* substrate-free Hf0.5Zr0.5O2 film 6 cation layers thick, cut parallel to the (001) plane of the antipolar Pbca crystal, Miller indices referred to a 10.0 × 5.2 × 5.1 Å cell, alternating Hf and Zr planes, 2 O replaced by NH per 53 Å² cell on each surface: one-shot HSE06 on r²SCAN+rVV10 orbitals and geometries (remark: not checked against measurements) surface energy (mean of both faces, relative to the crystal and free NH3 and H2O at 0 K) 2.37 J/m², energy relative to the bulk monoclinic (P21/c) phase and free NH3 and H2O at 0 K 702.4 meV per cation, energy of the crystal that it was cut from relative to the bulk monoclinic (P21/c) phase 55.1 meV per cation
* free-standing 4-cation-layer film of hexagonal P-3m1 La2O3 with (10-10) faces, planes indexed in a 3.9 × 3.9 × 6.1 Å lattice, (2×1) surface mesh, loading of 2 H2O/48 Å² on each face: one-shot HSE06 on r²SCAN+rVV10 orbitals and geometries (remark: the same calculation in r2SCAN+rVV10 missed its lab check) surface energy (mean of both faces, relative to the crystal and free H2O at 0 K) -0.06 J/m²
* Pbcn HfO2 (111) slab in vacuum (2 cation layers), indexed with a = 4.9 Å, b = 5.7 Å, c = 5.2 Å, no adsorbates: HSE06 on r²SCAN+rVV10 geometries (remark: not checked against measurements; it may have no barrier to the lower form; only metastable) surface energy (mean of both faces) 1.33 J/m², energy relative to the bulk monoclinic (P21/c) phase 1063.3 meV per cation, magnitude of the difference between its faces' vacuum levels 0.00 eV
* Co (Fm-3m), (335)-oriented surface, vicinal to (111), no surface reconstruction: LDA on rescaled PBEsol geometries (remark: not checked against measurements) surface energy 3.07 J/m² [lab value: Co (Fm-3m): mean surface energy = 2.282 J/m² (high temperature, near melting point)]
* Pbcn ZrO2 (011) slab in vacuum (12 cation layers), indexed with a = 5.0 Å, b = 5.6 Å, c = 5.2 Å, no adsorbates: r²SCAN on r²SCAN+rVV10 geometries (remark: not checked against measurements; the Pbcn crystal isn't quite a minimum; it may have no barrier to the lower form; only metastable) surface energy (mean of both faces) 1.70 J/m²
* a free-standing (-201) film of 4 cation layers cut from β (C2/m) Ga2O3, indexed on a 12.2 × 3.0 × 5.8 Å cell, bare: LDA on r²SCAN+rVV10 geometries (remark: not checked against measurements) surface energy (mean of both faces) 1.09 J/m²
* a free-standing (0001) film of 7 cation layers cut from wurtzite (P63mc) ZnO, 2×2 cell, with 2 × (OH⁻ added on the positive face and H⁺ added on the negative face) per 36 Å² cell: r²SCAN+rVV10 (remark: not checked against measurements) surface energy (mean of both faces, relative to the crystal and free H2O at 0 K) 0.61 J/m², energy relative to the bulk wurtzite (P63mc) phase and free H2O at 0 K 99.1 meV per cation, energy change from the bare film (per pair of charges put on the faces, taking up H2O, negative if favorable) -3.299 eV
* substrate-free (100) slab of 6 cation planes cut from body-centered tetragonal AlN (space group P42/mnm), planes indexed in a 5.3 × 5.3 × 3.1 Å lattice, (2×1) surface mesh, loading of 2 HF/33 Å² on each face: r²SCAN on r²SCAN+rVV10 geometries (remark: not checked against measurements) surface energy (mean of both faces, relative to the crystal and free HF at 0 K) -1.22 J/m², energy relative to the bulk wurtzite (P63mc) phase and free HF at 0 K -143.8 meV per cation, energy of the crystal that it was cut from relative to the bulk wurtzite (P63mc) phase 63.7 meV per cation, energy change from the bare film (per HF taken up, negative if favorable) -3.039 eV
* a free-standing (110) film of 4 cation layers cut from rutile (P42/mnm) GeO2, 2×1 cell, with 2 HF taken up on each face per 36 Å² cell: LDA on r²SCAN+rVV10 geometries (remark: not checked against measurements) surface energy (mean of both faces, relative to the crystal and free HF at 0 K) -0.42 J/m², energy relative to the bulk rutile (P42/mnm) phase and free HF at 0 K -116.9 meV per cation, energy change from the bare film (per HF taken up, negative if favorable) -1.894 eV